Simulation summary

At the r²SCAN ΔSCF on r²SCAN+rVV10 geometries level, a surface Zn atom (bonded to 3 O, and to Cl of the adsorbate; 1.4 Å below the adsorbate-free surface's top heavy atom) beside reacted Cl2 (split into Cl (on Zn) and Cl (on O and Zn)) on hydroxyl-terminated wurtzite ZnO(0001) with bridging OH at a surface density of 5.6 nm⁻² (coverage 0.92 per nm²) (remark: its lab check passed, but had no case like this; the slab has an unscreened polarization field; the slab's own field lowers the top's lines by roughly 0.2 eV against the substrate's; its calibration, in a metal, may not carry over; other products may be lower) shows a Zn 2p3/2 BE (vs. E_vac of the adsorbate-free surface, one-point calibration to experiment) of 1024.50 eV.